Calculated properties

| crystal | symmetry | case | functional | remark | result |
|---|---|---|---|---|---|
| otherwise H-covered Si(110) | - | reaction PH3(g) → PH2* + H* (dissociative adsorption) at two bonded surface atoms (bare Si and bare Si), 1.25 nm² cell | transition-state theory on rev-vdW-DF2//r²SCAN+rVV10 | r2SCAN+rVV10 missed its lab check on barriers | log10 of the rate in s⁻¹ per unoccupied site for gas-phase reactant at 1 Torr crossing the barrier at 400 °C 4.7; log10 of the rate in s⁻¹ per unoccupied site for gas-phase reactant at 1 Torr crossing the barrier at 600 °C 4.2; log10 of the rate in s⁻¹ per unoccupied site for gas-phase reactant at 1 Torr crossing the barrier at 800 °C 3.9; log10 of the rate in s⁻¹ per unoccupied site for gas-phase reactant at 1 Torr crossing the barrier at 1000 °C 3.7; log10 of the surface reaction rate constant in s⁻¹, starting from the adsorbed state, at 400 °C 9.1; log10 of the surface reaction rate constant in s⁻¹, starting from the adsorbed state, at 600 °C 10.0 |
| hafnium(IV) oxide | P2₁/c | baddeleyite, a < b < c, β = 100°, uniaxial tensile stress along [010] | r2SCAN | - | ε_trans along [100] at ε_axial = +1% -0.4 %; ε_trans along [100] at ε_axial = +2.5% -1.1 %; ε_trans along [100] at ε_axial = +5% -2.2 %; ε_trans along [100] at ε_axial = +7.5% -3.2 %; ε_trans along [100] at ε_axial = +8.8% -3.6 %; ε_trans along [100] at ε_axial = +10% -4.0 % |
| gaseous PFCl⁺ | - | singlet, cation of: chlorofluorophosphorus | ωB97X-D3(BJ) | - | P–F distance 1.524 Å; P–Cl distance 1.915 Å; θ(Cl–P–F) 104 degrees |
| amorphous Al₂O₃ with 7.2 OH/nm² | - | MoO2Cl2 adsorbed on a full inhibitor layer of ethanethiol (bound by EtSH + OH* → C2H5S* + H2O; 4.5 per nm²), less one molecule per cell,, supercell area of 1.11 nm² | optB88-vdW//r²SCAN+rVV10 | not checked against measurements; one patch of a glass that a learned potential made; the slab has a lower form | molecular adsorption energy (negative if bound) -1.14 eV |
| NiAl (110), bare | - | reaction MoCl5 → MoCl4* + Cl* at a full inhibitor layer of aniline (bound by aniline → C6H6N* + ½ H2; 4.3 per nm²), 10 Pa gas pressure, 0.92 nm² cell | transition-state theory on rev-vdW-DF2//r²SCAN+rVV10 | not checked against measurements; from a constrained structure, not a true saddle; the adsorbed precursor is ionized, so this holds only at about one per cell; the inhibitors move aside, over an unknown barrier; the product can fall back, so it assumes a further step that takes 1 s; the top may be a constrained point on the way into the layer; with estimated vibrations | log10 of the net turnover frequency in s⁻¹ at 250 °C, neglecting competing reactions -16.7; log10 of the net turnover frequency in s⁻¹ at 400 °C, neglecting competing reactions -13.1; log10 of the net turnover frequency in s⁻¹ at 550 °C, neglecting competing reactions -11.8 |
| gas-phase reaction TaI5 → TaI4 + I | - | - | PBE0-D3(BJ) | - | ΔH_diss(298 K) of the bond 185.7 kJ/mol; entropy of reaction, ΔS_rxn (T = 298 K, P = 1 bar) 143 J/(mol K) |
| methylated amorphous SiO2 (a model of SiOCH), with 2.8 Si-CH3 and 1.4 OH per nm², carrying the product of O-H* + Ru(dmbd)(CO)3 → O-Ru(CO)3(dmbd·H)* | - | reaction Ru(CO)3(dmbd·H)* + H2 → RuH(CO)3* + dmbd·H2, 1.45 nm² cell | r²SCAN+rVV10 | not checked against measurements; a higher saddle may lie on the way; one patch of a glass that a learned potential made; the slab may have a lower form | reaction barrier from the adsorbed state 1.05 eV; apparent barrier (transition state vs. separated reactants) 0.98 eV |
| amorphous InGaZnO4 of low density (5.24 g/cm³) | - | O atom (bonded to 1 In, 1 Ga and 2 Zn; 3.52 Å from the defect) at an O vacancy holding one H (charge +1; as H on metal; the missing O was bonded to 1 In, 1 Ga and 1 Zn; nearest metals In at 2.1 Å, Zn at 2.4 Å, Ga at 3.3 Å, In at 3.5 Å and Zn at 3.7 Å) | LAK on r²SCAN geometries | such values missed their lab check; a learned potential made the glass; includes a lasting rearrangement of the glass | electric quadrupole coupling constant C_Q of the O-17 nucleus 2.60 MHz |
| Cu₂O(100) with bridging OH at an areal density of 5.6/nm², standing in for copper's native oxide | - | reaction O-H* + RuO4 → O-RuO3(OH)*, supercell area of 1.43 nm² | r²SCAN+rVV10 | this method missed its lab check on barriers; a lower path may exist; a structure isn't fully relaxed; an electron probably moves on adsorption; the path was followed in a higher electronic state | reaction barrier from the adsorbed state 1.00 eV |
| a 4-atom Pd cluster on bare θ-TaN(0001), ending in Ta | - | unreacted with the surface | r²SCAN+rVV10 | this method missed its lab check; a larger cell may hold a lower, longer shape; the slab's magnetism may be an artefact | energy of the heaped or upright form less the flat-lying form 2.84 eV |
| polar Pca2₁ HfO₂ containing Sr on 6.25% of cation sites together with compensating O-site vacancies on 3.12% of O sites | - | zero pressure, one Hf₃₀Sr₂O₆₂ SQS | r2SCAN | not checked against measurements | a lattice parameter 5.274 Å; lattice constant b 5.036 Å; lattice constant c 5.110 Å |
| one Nb atom on free-standing monolayer 1H-WS2 with two neighbouring empty S columns | - | at the transition state for passing through | r²SCAN+rVV10 | - | distortion energy of the sheet 4.74 eV |
| Ru(0001) (clean surface) | - | surface Ru atom (bonded to 9 Ru, and to 2 Si of the adsorbate; 0.1 Å above the adsorbate-free surface's top heavy atom) beside reacted Si2Cl6 (split into ClSi (on Ru), 3 × Cl (on Ru) and Cl2Si (on Ru)), surface concentration Γ = 0.99 nm⁻² | r²SCAN on r²SCAN+rVV10 geometries | other products may be lower | net Bader charge of the ruthenium atom in the ground state -0.48 e; final-state Bader charge of Ru, including the core-hole charge -0.72 e |
| gas-phase reaction SnCpCl3 → SnCpCl2 + Cl | - | - | PBE0-D3(BJ) | - | ΔH_diss(298 K) of the bond 344.1 kJ/mol; entropy of reaction, ΔS_rxn (T = 298 K, P = 1 bar) 150 J/(mol K) |
| bare W(110) slab | - | full inhibitor layer of butylphosphonic acid (bound by BuPO3H2 → PC4H10O3* + ½ H2), surface cell area 1.48 nm², 5.4 molecules nm⁻² | r²SCAN+rVV10 | its electronic state is in doubt; some protons have moved | work function 2.30 eV |
| amorphous In₂O₃ with an amorphous HfO₂ overlayer | - | In atom (bonded to 6 O at 2.16 to 2.36 Å; 7.0 Å into the amorphous In2O3 from the interface) in a stack | HSE06 | one small model of the interface | IAO atomic charge of indium in the electronic ground state 1.23 e |
| C15 CaPd₂ | Fd-3m | at the r2SCAN equilibrium geometry | r2SCAN | - | ⟨vF⟩ 4.73 ×10⁵ m/s |
| gaseous SiMe2(tBu) | - | name: (tert-butyl)dimethylsilicon | ωB97M-V without VV10//ωB97X-D3(BJ) | not checked against measurements | isotropic static electronic polarizability 16.2 Å3 |
| CHNH₂(a) → CHNH(a) + H(a) on the Mo(111) facet | - | - | harmonic transition-state theory on rev-vdW-DF2 | this method missed its lab check on barriers | log10 k_fwd (s⁻¹) at 200 °C 7.7; log10 k_fwd (s⁻¹) at 300 °C 8.7; log10 k_fwd (s⁻¹) at 400 °C 9.4; log₁₀(k_−1/s⁻¹), reverse step, per site with θ = 1 for each reacting adsorbate, T = 300 °C 1.1 |
| the reaction H2O* + O* → 2 OH* on Al/Sc-terminated Al3Sc(111) | - | - | harmonic transition-state theory on optB88-vdW//rev-vdW-DF2 | the same calculation in rev-vdW-DF2 missed its lab check on barriers | log10 k_fwd (s⁻¹ per site, unit coverages) at 200 °C 8.0; log10 k_fwd (s⁻¹ per site, unit coverages) at 300 °C 8.7; log10 k_fwd (s⁻¹ per site, unit coverages) at 400 °C 9.2; log₁₀(k_−1/s⁻¹), reverse step, per site with θ = 1 for each reacting adsorbate, T = 300 °C 9.4 |
| Si–N scission by OH⁻(aq) in SiH(NH₂)₂-NHSiH₃ (H-rich nitride/polysilazane cluster model) | - | with 3 extra explicit water molecules and 1 M etchant, via an associative route other than the lowest route identified | r²SCAN-D4/SMD//B3LYP-D4 | this method missed its lab check; ωB97M-V's Si-N barriers are far below those from measured etch rates | maximum Gibbs energy rise from the reactants or any minimum to a later transition state at 25 °C 51.5 kJ/mol |
| gaseous GeCl3(OCH2CF3) | - | name: trichloro(2,2,2-trifluoroethoxy)germane | ωB97X-D3(BJ) | - | net Hirshfeld charge on the Ge atom 0.49 e; Hirshfeld net atomic charge on each chlorine -0.10 e; Hirshfeld charge on the 2,2,2-trifluoroethoxo ligand -0.18 e |
| Si(001)-2x1:H | - | reaction GeH4(g) + H* → GeH3* + H2(g) (exchange with a surface group; the molecule's Ge atom gives one of its own H atoms to the leaving group, and takes the surface's) at a surface Ge atom next to Ge, surface supercell of 2.36 nm² | rev-vdW-DF2//r²SCAN+rVV10 | not checked against measurements; a lower path may exist | energy barrier measured from the adsorbed state 1.93 eV; apparent activation energy (TS relative to the separated reactants) 1.75 eV; Eb,rev referenced to the adsorbed products 2.26 eV; overall energy barrier including desorption (largest rise from any state to a later one) 1.93 eV |
| an O vacancy near the interface of amorphous Al2O3 on amorphous SiO2 | - | 0.1 Å into the amorphous SiO2 from interface 2, at a site bonded to 1 Al + 1 Si | TASK | one site in one model; a nearby site is lower; a lower state of another sort isn't counted; includes a wider rearrangement of the stack; not converged with the cell's size; the same calculation in HSE06 missed its lab check | Hubbard U of the defect level, U_eff, with q = +1 as the middle charge state -0.76 eV |